[r²SCAN] rutile titanium dioxide in P42/mnm, tetragonal, V_Ti–H_i complex, charge -3, Cs symmetry, local vibrational mode: the highest of 2, mainly a stretch of O-H (remark: the perfect host has unstable modes in r2SCAN): harmonic vibrational frequency = 3605 cm-1, harmonic frequency with the defect's H replaced by D = 2623 cm-1, harmonic LVM frequency with one ¹⁶O located 0.97 Å from the defect H replaced by ¹⁸O = 3594 cm-1
[PBEsol ΔSCF on r²SCAN+rVV10 geometries] bare W(110), C atom (bonded to H, 2 C and Ru; C-C 1.44 to 1.51 Å, C-Ru 2.15 Å; one of 2 alike) of intact adsorbed (benzene)(1,3-cyclohexadiene)ruthenium, coverage 0.88 per nm² (remark: not checked against measurements; partly dissociated, with a bond stretched by over 18%): core-level C 1s binding-energy shift (relative to C bonded to H, 2 C and Ru in gaseous Ru(C6H6)(chd), a weighted mean over 7 such atoms, after adding the adsorbate-free surface's work function) = -0.97 eV
[r²SCAN] WC (tungsten carbide) in P-6m2, hexagonal, isolated 0.71 nm thick (0001) slab, 5-atomic-layer slab, W termination on both surfaces, ordered F overlayer adsorbed on the upper one at a coverage of 6.8 atoms/nm², 300 K, current ∥ [11-20] (remark: not checked against measurements): ballistic Landauer conductance per unit width at μ − EF = -0.2 eV = 4.32 G₀/nm, ballistic Landauer conductance per unit width at μ − EF = -0.1 eV = 4.37 G₀/nm, ballistic Landauer conductance per unit width at μ − EF = +0.1 eV = 4.60 G₀/nm, ballistic Landauer conductance per unit width at μ − EF = +0.2 eV = 3.70 G₀/nm
[rev-vdW-DF2] CH3* on Co/Si-terminated CoSi(100) precovered with 3.4 CH2CHCH2/nm², 1.17 nm² surface supercell: q_Bader(ads) = -0.30 e, Δφ on adsorption = 0.09 eV, highest adsorbate normal-mode frequency (harmonic approximation) = 3013 cm-1
[TASK on r²SCAN geometries] F-43m InP containing 6.1×10²⁰ cm⁻³ of Zr_In defects (3.12% of In sites), supercell with periodic neutral dopants, lattice constants from r2SCAN+rVV10 for the undoped host, -42m site, no spin-orbit (remark: not checked against measurements; another form is close in energy, and other methods may prefer it): computed mean energy of the majority-spin in-gap impurity band above the valence band maximum = 1.52 eV, computed minimum energy E_min of the impurity-derived majority-spin gap states (vs. VBM) = 1.46 eV, computed upper edge of the majority-spin impurity band in the gap, measured from the valence band maximum = 1.57 eV, degree of filling of the spin-majority impurity band in the forbidden gap = 100 %, Zr contribution to the majority-spin impurity band in the band gap = 66 %, fraction of the majority-spin in-gap impurity band localized on the nearest neighbors of Zr = 6 %
[HSE06 ΔSCF on r²SCAN geometries] α-alumina in R-3c, rhombohedral, C_O defect, charge +4, atom: O with 1 C at 1.32 Å and 2 Al at 1.96 to 1.99 Å, 1.3 Å from the defect (remark: such values missed their lab check; metastable, as the same atoms form a lower defect): ΔBE(O 1s) vs. defect-free bulk = 4.68 eV
[HSE] HfO2 (hafnium oxide) in Pca21, orthorhombic, W_Hf defect, charge -1, spin 3/2, about C1 symmetry, nucleus: Hf with 7 O at 2.05 to 2.22 Å, 3.4 Å from the atom with the most spin (remark: hardly checked against measurements for such a metal; the electron may be partly the host's own; the isotropic part lacks core polarization): ¹⁷⁷Hf HFC principal value Aii (lowest in magnitude) = 8.47 MHz, ¹⁷⁷Hf A-tensor eigenvalue of intermediate magnitude = 8.97 MHz, ¹⁷⁷Hf HFC principal value Aii (greatest in magnitude) = 9.27 MHz
[HSE06 ΔSCF on r²SCAN+rVV10 geometries] α-quartz-type SiO2(10-10) with a vicinal silanol density of 7.6 per nm², Zr atom (bonded to 4 Cl, and to O of the surface) of intact adsorbed ZrCl4, adsorbate coverage of 0.76 per nm² (remark: not checked against measurements; less sure for a transition metal in a compound): Zr 3d5/2 chemical shift referenced to the zirconium atom bonded to 4 Cl in the free ZrCl4 molecule = -0.91 eV
[HSE06 ΔSCF on r²SCAN geometries] amorphous In-Zn oxide (In:Zn = 1:1), In atom (with a share of the trapped electrons; neighbours O at 2.18, 2.23, 2.25 and 2.60 Å; nearest metal In at 3.07 Å; 1.58 Å from the defect) at an O vacancy with one H 2.2 Å away (charge -1; as H on metal; the missing O was bonded to 2 In and 1 Zn; the metals nearest to the vacant site are In at 1.6 Å, In at 1.8 Å, Zn at 2.3 Å, In at 3.2 Å and In at 3.3 Å) (remark: not checked against measurements; a learned potential made the glass; the structure isn't a minimum in HSE06; it may ionize in a larger cell; metals trap two of the electrons, and in HSE06 such forms are almost never as stable as charge +1; without the cell's charged background, about 0.2 eV higher per unit of positive charge): In 3d BE shift vs. mean In BE of the defect-free film = -0.29 eV
[G0W0@ωB97X-D3(BJ)//ωB97X-D3(BJ)] gaseous SnMe2(CF3), name: dimethyl(trifluoromethyl)tin (remark: not checked against measurements): binding energy of occupied level 1, counted from the highest, with levels of like energy grouped = 8.4 eV, binding energy of occupied level 2, counted from the highest, with levels of like energy grouped = 10.6 eV, binding energy of occupied level 3, counted from the highest, with levels of like energy grouped = 10.6 eV, binding energy of occupied level 4, counted from the highest, with levels of like energy grouped = 10.9 eV, binding energy of occupied level 5, counted from the highest, with levels of like energy grouped = 11.0 eV, binding energy of occupied level 6, counted from the highest, with levels of like energy grouped = 14.4 eV
[RPBE//rev-vdW-DF2] elementary step HCHO* → CH2* + O* on EtCp-covered Mo(110) (2.3 EtCp nm⁻²), 1.75 nm² surface supercell (remark: not checked against measurements): reaction energy at infinite separation of the adsorbed species = -1.13 eV
[r²SCAN+rVV10] initially adsorbate-free β-Si3N4(0001) surface in a rearranged configuration, at an adsorbed HF loading of 9.3/nm², surface unit cell of 1.50 nm² (remark: a rebuilt layer, which a real surface needn't reach): vacuum potential energy step change from the unmodified surface, relative to the deep-slab potential = -0.93 eV